First-principles data

Calculations on MoVSi [P4/nmm] with r²SCAN yield a c-axis resistivity–mean free path product of 33.09 10⁻¹⁶ Ω m².
Calculations on PtIrSi [P4/nmm, #129] (keeping the PtNiSi lattice) with GGA-PBEsol yield a c-axis resistivity–mean free path product of 12.81 10⁻¹⁶ Ω m².
With r²SCAN, we obtain for Hf<sub>2</sub>ZrLiN [P4/mmm, #123] a c-axis resistivity–mean free path product of 12.77 10⁻¹⁶ Ω m².
Calculations on Ti<sub>3</sub>MoCu<sub>2</sub> [P4/mmm, #123] with r²SCAN yield a c-axis resistivity–mean free path product of 13.83 10⁻¹⁶ Ω m².
Calculations on BaRh<sub>3</sub>Al<sub>2</sub> [P6/mmm, #191] with r²SCAN yield a c-axis resistivity–mean free path product of 7.293 10⁻¹⁶ Ω m².
Calculations on SrZn<sub>2</sub>Ga<sub>3</sub> [P6/mmm, #191] with r²SCAN yield a c-axis resistivity–mean free path product of 10.68 10⁻¹⁶ Ω m².
With r²SCAN, we obtain for Y<sub>2</sub>LaGaN [P4/mmm, #123] a c-axis resistivity–mean free path product of 23.65 10⁻¹⁶ Ω m².
With r²SCAN, we obtain for ScSnO<sub>2</sub> [R-3m, #166] (keeping the InSnO<sub>2</sub> lattice) a c-axis resistivity–mean free path product of 528.8 10⁻¹⁶ Ω m².
Calculations on hafnium niobium oxide (HfNbO4) [I-4m2, No. 119] (at 12 GPa) with r²SCAN yield a c-axis resistivity–mean free path product of 43.64 10⁻¹⁶ Ω m².
Calculations on Y<sub>2</sub>S [P4/nmm, #129] with GGA-PBEsol yield a c-axis resistivity–mean free path product of 25.66 10⁻¹⁶ Ω m².
Calculations on Ti<sub>2</sub>B [R3m, #160] with r²SCAN yield a c-axis resistivity–mean free path product of 42.47 10⁻¹⁶ Ω m².
With BEEF-vdW, we obtain for hcp Sn [P63/mmc] a c-axis resistivity–mean free path product of 6.674 10⁻¹⁶ Ω m².